Calculated properties

- cubic W (tungsten) (Im-3m), Ti randomly substituted for W, 6.0 per 100 lattice sites: DFT-PBEsol N(E<sub>F</sub>) 0.39 states/(eV atom)
- amorphous oxide with a metal composition of In:Ga:Zn = 10:1:1, O atom (bonded to 3 In; 3.57 Å from the defect) at an O vacancy holding one H (charge +1; as H on metal; the missing O was bonded to 2 In and 1 Ga; nearest metals In at 1.8 Å, In at 2.2 Å, Ga at 2.8 Å, In at 3.2 Å and In at 3.6 Å): DFT-r2SCAN (remark: not checked against measurements; a learned potential made the glass; without the cell's charged background, about 0.2 eV higher per unit of positive charge; with the core hole its sign may differ) initial-state O 1s core-level shift (CLS) from the mean O binding energy in the defect-free film -0.06 eV, initial-state O 1s core-level binding energy shift relative to the same atom in the defect-free structure 0.07 eV
- hexagonal TaSi<sub>2</sub> (tantalum disilicide) (P6<sub>2</sub>22), vacancy-mediated Fe diffusion, on Ta's site, paired with a vacancy of Ta, rich limits set by the pure elements or spontaneous vacancies, ignoring other compounds: RPBE on r2SCAN geometries (remark: the same calculation in r2SCAN missed its lab check; an upper bound; a lower path may be missing; diffusion in real samples may be far faster) Ta-rich activation energy for diffusion via equilibrium vacancies 7.95 eV, Si-rich activation energy for diffusion via equilibrium vacancies 6.62 eV
- normal spinel magnesium aluminum oxide, Ir atom occupying a Mg lattice site (Ir<sub>Mg</sub>): DD-RSH-CAM zero-phonon line (ZPL) for electron capture at q = +1 5.27 eV, relaxation energy E<sub>rel</sub> (electron capture, initial charge +1) 1.51 eV, average phonon energy for electron capture in charge state +1 83 meV, Huang–Rhys factor (lower bound) for electron capture in the +1 charge state 18.2, classical energy barrier to non-radiative electron capture by the defect in charge state +1 2.34 eV, PL band maximum ħω_max for radiative capture of a CBM electron in charge state +1 3.76 eV
- gaseous S2Cl2, name: disulfur dichloride: G0W0@ωB97X-D3(BJ)//ωB97X-D3(BJ) electron binding energy of occupied level 1, numbered downward from the highest with degenerate levels taken together 10.2 eV, electron binding energy of occupied level 2, numbered downward from the highest with degenerate levels taken together 11.5 eV, electron binding energy of occupied level 3, numbered downward from the highest with degenerate levels taken together 12.5 eV, electron binding energy of occupied level 4, numbered downward from the highest with degenerate levels taken together 13.0 eV, electron binding energy of occupied level 5, numbered downward from the highest with degenerate levels taken together 14.6 eV, electron binding energy of occupied level 6, numbered downward from the highest with degenerate levels taken together 15.9 eV
- Si at the Σ13 (510)[001] symmetric tilt grain boundary in fcc Cu, substituting for Cu, 3.07 solute atoms per nm²: LAK + Landauer transport (remark: the same calculation in r2SCAN missed its lab check on pure metals' clean boundaries; may not be converged) excess specific resistance relative to the clean boundary 0.162 fΩ m², resistance-area product 0.277 fΩ m², average probability of electron reflection 23.8 %, ballistic Landauer conductance per unit area 0.8582 ×10¹⁵ S/m²
- SiO<sub>2</sub>(101) (α-cristobalite, 4.9 single silanols/nm²), reaction O-Zr(NEtMe)3* → O-Zr(NEtMe)(NMeCHMe)* + HNEtMe (hydrogen transfer between ligands; following O-H* + Zr(NEtMe)4 → O-Zr(NEtMe)3* + HNEtMe; the grafted Zr is bonded to one O and one OH of the surface), 1.63 nm² cell: rev-vdW-DF2//r2SCAN+rVV10 (remark: not checked against measurements; other bonds change too) reverse activation energy relative to the adsorbed products 0.82 eV, maximum rise in energy from any state to a later one on the full reaction and desorption profile 1.63 eV
- Ga<sub>2</sub>O<sub>3</sub> in the amorphous phase, Ga atom (with a share of the trapped electrons; neighbours O at 1.90, 1.91, 1.93 and 2.21 Å; nearest metal Ga at 2.48 Å; 1.76 Å from the defect) at an O vacancy with one H 2.6 Å away (charge -1; as H on metal; the missing O was bonded to 4 Ga; the metals nearest to the vacant site are Ga at 1.5 Å, Ga at 1.8 Å, Ga at 2.3 Å, Ga at 2.3 Å and Ga at 3.3 Å): DFT-r2SCAN (remark: a learned potential made the glass; metals trap two of the electrons) change in atomic-sphere s occupancy Δn<sub>s</sub> (same atom, with the defect minus without) 0.09
- O-vacancy defect near the interface between Al<sub>2</sub>O<sub>3</sub> and Si(001), 0.5 Å into the amorphous Al2O3 from interface 2, the lower (001) face of Si against Al2O3, at a site bonded to 1 Al + 1 Si: DFT-HSE06 (remark: one site in one model; includes a wider rearrangement of the stack; not converged with the cell's size; a lower structure may be missing; this method missed its lab check) effective electron correlation energy, U_eff, of the defect in charge state +1 -1.57 eV
- ferroelectric orthorhombic hafnia, N-N pair (N<sub>O</sub>–N<sub>O</sub>), charge +3, spin 1/2, on the O site with 3 Hf at a mean 2.10 Å and the O site with 4 Hf at a mean 2.18 Å, about C1 symmetry, nucleus: O with 3 Hf at 2.02 to 2.10 Å, 2.87 Å from the atom with the most spin: DFT-HSE06 (remark: the electron may be partly the host's own; the sign means little, as η is near 1) ¹⁷O quadrupolar coupling constant C<sub>Q</sub> 1.03 MHz, asymmetry parameter of the electric-field-gradient (EFG) tensor 0.93
- 4H-SiC (P63mc), vacancy of C next to a vacancy of Si, in its lowest form at each charge: DFT-HSE06 (remark: the spin is unsure; not checked against measurements) formation energy change ΔE<sub>form</sub> of the defect in charge state 0 for a -1.5% hydrostatic change in cell volume -42 meV, formation energy change ΔE<sub>form</sub> of the defect in charge state 0 for a +1.5% hydrostatic change in cell volume 19 meV, E<sub>form</sub>(ε<sub>biax</sub> = -2%) − E<sub>form</sub>(ε<sub>biax</sub> = 0), (001) plane, q = 0 -138 meV, E<sub>form</sub>(ε<sub>biax</sub> = +2%) − E<sub>form</sub>(ε<sub>biax</sub> = 0), (001) plane, q = 0 -84 meV, change in defect formation energy at -1% strain under uniaxial stress along [100] for charge state 0, most favorable orientation -78 meV, change in defect formation energy at +1% strain under uniaxial stress along [100] for charge state 0, most favorable orientation -31 meV
- amorphous In-Ga oxide (In:Ga = 1:5), O atom (neighbours Ga at 1.80 Å (which has 4 O), Ga at 1.84 Å (3 O); 3.26 Å from the defect) at an O vacancy holding one H (charge -1; as H on metal; the missing O was bonded to 1 In and 2 Ga; nearest metals Ga at 1.8 Å, In at 2.1 Å, Ga at 2.1 Å, Ga at 3.4 Å and Ga at 3.6 Å): HSE06 on r2SCAN geometries (remark: such values missed their lab check; a learned potential made the glass; metals trap two of the electrons, and in HSE06 such forms are almost never as stable as charge +1) ¹⁷O NMR quadrupolar coupling parameter C_Q 4.50 MHz, EFG tensor asymmetry 0.72
- (100)-oriented silicon with 13.5 × 10¹⁴ fluorine atoms/cm² added to its bare p(2×2) asymmetric-dimer surface, one impact of a neutral 15 eV Ar atom, incident along the normal, on a line that passes 0.72 Å from F 1.0 Å above the top and 1.81 Å from Si 0.2 Å below the top, slab at 0 K, depths below the host's highest atom, negative above it: r2SCAN molecular dynamics (remark: one trajectory, not a mean) ΔE<sub>pot</sub>(t = 1.3 fs) -0.01 eV, ΔE<sub>pot</sub>(t = 8.9 fs) 0.10 eV, ΔE<sub>pot</sub>(t = 16.7 fs) 1.38 eV, ΔE<sub>pot</sub>(t = 25.5 fs) 5.68 eV, ΔE<sub>pot</sub>(t = 39.7 fs) 3.90 eV, ΔE<sub>pot</sub>(t = 55.8 fs) 6.55 eV
- reaction MoF<sub>5</sub>* + Al* → MoF<sub>4</sub>* + AlF* on Mo(110) precovered with 14.3 Al per nm², 1.12 nm² cell: r2SCAN+rVV10//rev-vdW-DF2 (remark: the same calculation in rev-vdW-DF2 missed its lab check on clean surfaces' barriers; the clean surface's value is doubtful) ΔE<sub>TS</sub> relative to the clean surface (gas-phase reference for both) 0.90 eV
- amorphous In-Ga-Zn oxide (In:Ga:Zn = 1:4:1), 13 O atoms (those within 4 Å of the defect) at an O vacancy (charge 0; the missing O was bonded to 1 Ga and 2 Zn; nearest metals Zn at 1.5 Å, Ga at 1.7 Å, Zn at 1.9 Å, Ga at 3.2 Å and In at 3.6 Å): DFT-r2SCAN (remark: not checked against measurements; a learned potential made the glass; includes a lasting rearrangement of the glass) initial-state ⟨E<sub>B</sub>(defect) − E<sub>B</sub>(no defect)⟩ for the O 1s level of the same atoms 0.10 eV
- AlN(0001), with three F for every four top Al atoms, surface Al atom (bonded to 3 N and F; 1.8 Å below the adsorbate-free surface's top heavy atom; one of 2 alike) beside intact adsorbed EtOH, coverage 1.00 per nm²: PBEsol ΔSCF on r2SCAN+rVV10 geometries (remark: its lab check passed, but had no case like this; the slab has an unscreened polarization field; the slab's own field lowers the top's lines by roughly 0.55 eV against the substrate's; its calibration, in a metal, may not carry over; a bond of the surface opens) Al 2p3/2 BE (vs. E<sub>vac</sub> of the adsorbate-free surface, one-point calibration to experiment) 80.82 eV
- O-deficient site (V_O) with added F close to the a-La<sub>2</sub>O<sub>3</sub>/a-SiO<sub>2</sub> interface, 6.1 Å into the amorphous La2O3 from interface 1: DFT-HSE06 (remark: one site in one model; shallow levels aren't counted; includes a wider rearrangement of the stack) stable charge state q at E<sub>F</sub> = E<sub>V</sub> (amorphous La<sub>2</sub>O<sub>3</sub>) 3 e, defect charge state with the Fermi level at the conduction band edge of amorphous La<sub>2</sub>O<sub>3</sub> 1 e
- bare θ-TaN(0001), ending in Ta, surface Ta atom (bonded to H and 3 N; level with the adsorbate-free surface's top heavy atom; one of 3 alike) beside reacted iPrOH (split into C3H7O (on Ta) and H (on Ta)), coverage 1.12 per nm²: RPBE ΔSCF on r2SCAN+rVV10 geometries (remark: its lab check passed, but had no case like this; the surface is metastable, as it has a lower form; other products may be lower) XPS chemical shift of Ta 4f7/2 from the substrate component -0.72 eV
- (111) face of bare iridium, ordered monolayer of the amine C18H39N (R-NH2 → RNH2*, R = octadecyl), 5.24 molecules per nm², 1 per cell: r2SCAN+rVV10 on rev-vdW-DF2 geometries (remark: not checked against measurements) surface work function prior to functionalisation 5.64 eV
- hexagonal ZnO (zinc(II) oxide) (P6<sub>3</sub>mc), wurtzite structure, under a constant hydrostatic pressure of 4 GPa, in shear on (0001) along [1-100], other stresses relaxed, stress and strain counted from the hydrostatic state: DFT-r2SCAN volume strain ε<sub>V</sub> under 21% applied shear strain -2.3 %, volume strain ε<sub>V</sub> under 24.5% applied shear strain -3.2 %, volume strain ε<sub>V</sub> under 28% applied shear strain -4.1 %, volume strain ε<sub>V</sub> under 31.5% applied shear strain -5.2 %, volume strain ε<sub>V</sub> under 35% applied shear strain -6.4 %
- clean (110)-oriented InP surface, N atom (in H3N2; bonded to 2 H and N, and to In of the surface) of the adsorbed product of the step N2H4 → NHNH2* + H* (N2H4 dissociates at a bond to H), coverage 0.68 per nm²: r2SCAN on r2SCAN+rVV10 geometries (remark: the product may have lower forms) ground-state Bader charge of N -0.88 e, q<sub>Bader</sub>(N) with the core hole (hole charge included) -1.02 e, adsorbate's uptake of Bader electrons in response to core ionisation (overstates the charge transfer) 0.39
- unfunctionalized RuAl(110), ordered monolayer of the carboxylic acid C7H6O2 (R-COOH → RCOO* + ½ H2, R = phenyl), 3.19 molecules per nm², 2 per cell: rev-vdW-DF2 (remark: this kind of calculation missed its lab check; r2SCAN+rVV10's magnetism here may be an artefact; such tilts were far too large; a carboxylate has bent over, and binds through its carbon too; a ring has leant over, and binds through its carbons) average tail tilt angle from the surface normal 44.5 degrees
- hydroxyl-covered (0001) face of alpha-Al<sub>2</sub>O<sub>3</sub> with 15.3 bridged OH groups/nm², band of the symmetric C-H stretch of CH3 bonded to N (2 modes per cell) at the reacting site before the step O-H* + O-SiMe2(NMe2)* → (O)2SiMe2* + HNMe2 (earlier: SiMe2(NMe2)2 binds at O-H and loses NMe2 as HNMe2), 1.4 nm² cell: rev-vdW-DF2 (remark: not checked against measurements) infrared intensity per cell for polarization perpendicular to the surface 180 km/mol
- sphalerite zinc(II) selenide, H-Cl pair (H<sub>i</sub>–Cl<sub>Se</sub>), charge 0, atom: Zn with 1 H at 1.69 Å, 3 Se at 2.44 to 2.63 Å and 1 Cl at 2.94 Å, 1.7 Å from the defect: r2SCAN ΔSCF (remark: such values missed their lab check, which had only other elements) change in zinc 2p binding energy from its perfect-crystal value -0.07 eV, Zn 2p BE shift due to initial-state effects, relative to the perfect lattice -0.12 eV, ΔE<sub>B</sub>(Zn 2p) due to final-state effects (vs. the pristine host) 0.05 eV
- Al2O3 on Al0.25Ga0.75N(0001), interstitial H (charge -1; 4.8 Å into the Al0.25Ga0.75N from the interface at the N face (000-1) of Al0.25Ga0.75N; nearest its centre are H at 0.0 Å, Al at 1.7 Å and Ga at 1.8 Å) in a stack: PBEsol on HSE06 geometries (remark: atoms' shifts narrowly missed their lab check; one small model of the interface; the glass has partly ordered) change in initial-state Al 2p binding energy caused by the defect at one atom 1.7 Å from its centre -0.55 eV, change in initial-state Ga 2p binding energy caused by the defect at one atom 1.8 Å from its centre -0.66 eV, change in initial-state Ga 2p binding energy caused by the defect at one atom 1.9 Å from its centre -0.65 eV, initial-state N 1s BE shift due to the defect for the atom with the 3rd highest of 3 distinct values 2.3 Å from its center -0.72 eV, defect-induced chemical shift of the nitrogen 1s binding energy (initial state, one atom, 2nd highest value among 3 environments at 2.3 Å from the defect centre) -0.56 eV, initial-state N 1s binding-energy shift caused by the defect (mean over 2 atoms 2.3 Å from the defect's centre, the highest in value of 3 sorts there) -0.47 eV
- amorphous CaMgSi2O6, reaction Mg-O + HF → Mg-F + H-O of one molecule with one Mg-O bond, at one 1.91 Å bond picked for a low product, with the attacked Mg bonded to 5 O, and the leaving O to 1 Si, 1 Mg and 1 Ca at angles of 98° and 123° to the bond: PBE0-D3(BJ) on r2SCAN+rVV10 geometries (remark: a learned potential made the glass) calculated Γ-point band gap of the cell before the molecule is introduced 6.69 eV
- HNMe2 adsorbed on Ge(110), with one H on each top Ge atom, coverage 0.74 per nm², intact: r2SCAN+rVV10 nearest nonbonded approach of adsorbate N to surface Ge 3.18 Å
- AlI<sub>3</sub>* → AlI<sub>2</sub>* + I* on Cl-precovered Al/Sc-terminated Al<sub>3</sub>Sc(111) (8.6 Cl/nm²), 1.16 nm² cell: harmonic transition-state theory on rev-vdW-DF2 (remark: this method missed its lab check on clean surfaces' barriers; the saddle has no imaginary mode on a rigid slab; may be too fast, as any rise to the separated fragments isn't counted) log10(k<sub>f</sub>/s⁻¹) at 200 °C 2.5, log10(k<sub>f</sub>/s⁻¹) at 300 °C 4.2, log10(k<sub>f</sub>/s⁻¹) at 400 °C 5.4
- amorphous Ga-Zn mixed oxide with a molar Ga-to-Zn ratio of 1:2, Ga atom (bonded to 4 O; 3.38 Å from the defect) at an O vacancy holding two H (charge +2; as one H on metal and a hydroxyl; the missing O was bonded to 1 Ga and 3 Zn; nearest metals Zn at 1.7 Å, Zn at 2.0 Å, Zn at 2.9 Å, Ga at 3.0 Å and Zn at 3.1 Å): DFT-r2SCAN (remark: not checked against measurements; a learned potential made the glass; includes a lasting rearrangement of the glass; without the cell's charged background, about 0.2 eV higher per unit of positive charge; with the core hole its sign may differ) initial-state Ga 1s core-level shift (CLS) from the mean Ga binding energy in the defect-free film 0.01 eV, initial-state Ga 1s core-level binding energy shift relative to the same atom in the defect-free structure -0.02 eV
- bare GaAs(110), C atom (bonded to 3 H and N; C-N 1.47 Å; one of 2 alike) of intact adsorbed Sn(NMe2)4, coverage 0.74 per nm²: r2SCAN+rVV10 (remark: partly dissociated, with a bond stretched by over 18%) shortest C–H bond length 1.09 Å, d<sub>max</sub>(C–H) 1.10 Å, height along the surface normal, measured from the adsorbate-free slab's topmost heavy atom 2.0 Å
- [Ge(C<sub>2</sub>H<sub>2</sub>O<sub>3</sub>)(OH)<sub>3</sub>]⁻(aq), trigonal bipyramidal, singlet, ligand bound by 1 alcohol O and 1 carboxyl O; ligand, in any protonation state: glycolate: ωB97M-V/SMD//B3LYP-D4 with no outer waters HOMO energy -9.985 eV, E<sub>LUMO</sub> (possibly a diffuse state) 0.751 eV, solvation energy from a continuum solvent model -270.0 kJ/mol, dipole moment in the center-of-mass frame 4.61 D
- product complex of the gas-phase abstraction Ru(C6H6)(chd) + F → Ru(cyclo[CH2CHCHCHCHCH])(C6H6) + HF, doublet; chd: 1,3-cyclohexadiene: r2SCAN-D4//ωB97X-D3(BJ) (remark: not checked against measurements) relative enthalpy at 298 K (vs. separated reactants) -243.4 kJ/mol